{"compound": "Fe1 Pt2 Ti1", "space_group": "No. 139", "method": "PET-OMat-S (machine-learned potential)", "formation energy from the elements [eV/atom]": -0.68}